Calculated properties

formula; symmetry; functional; shear modulus [GPa]; Young's modulus [GPa]; Poisson ratio; density [g/cm³]; hydrostatic bulk modulus [GPa]; universal anisotropy index; expt.
Hf4TiPd; P4/mmm; r2SCAN meta-GGA; 29.7; 81.6; 0.37; 11.9; 96.9; 18; -
orthorhombic Ca3MgAu2; #71; r2SCAN meta-GGA; 17.3; 45.8; 0.32; 5.65; 43.2; 0.98; -
triclinic RhSnF6; #2; r2SCAN meta-GGA; 19.7; 48.3; 0.23; 5.05; 26.7; 5.4; -
orthorhombic La3Au5Zn6; #71; r2SCAN meta-GGA; 26.9; 73.5; 0.37; 10.6; 92.4; 0.59; -
tetragonal BAsSe4; #82; r2SCAN+rVV10; 19.0; 47.2; 0.24; 4.67; 28.9; 2.6; -
orthorhombic ordered LaGe0.5Si0.5; #38; r2SCAN meta-GGA; 40.5; 101; 0.25; 5.96; 64.8; 0.62; -
tetragonal Ag2CuGaSe4; #82; r2SCAN meta-GGA; 8.8; 25.1; 0.43; 5.80; 61.2; 3.5; -
orthorhombic Sr2IrPtIn4; #38; r2SCAN meta-GGA; 30.6; 78.6; 0.28; 8.68; 57.0; 0.90; -
MgPd3Zn2; P4/mmm; r2SCAN meta-GGA; 56.3; 148; 0.32; 9.05; 136; 0.86; -
tetragonal MgRh2Ga2; #127; r2SCAN meta-GGA; 57.7; 154; 0.33; 8.18; 155; 0.44; -
monoclinic Y2Fe2Si2C; #12; r2SCAN meta-GGA; 78.9; 190; 0.21; 5.41; 107; 0.42; -
rhombohedral aluminum arsenite; #148; r2SCAN+rVV10; 37.5; 92.3; 0.23; 4.04; 28.5; 14; -
hexagonal lithium potassium sulfate; -; r2SCAN meta-GGA; 20.2; 51.7; 0.28; 2.40; 39.4; 0.29; density 2.393 g/cm³ (293 K)
orthorhombic Ti6Zn5Al; #65; r2SCAN meta-GGA; 35.3; 96.8; 0.37; 5.77; 124; 50; -
triclinic Ca6Co3RhO12; #2; r2SCAN+U; 63.6; 164; 0.29; 4.64; 132; 0.46; -
hexagonal KSnSb; #186; r2SCAN+rVV10; 16.0; 39.8; 0.24; 4.31; 25.2; 0.13; -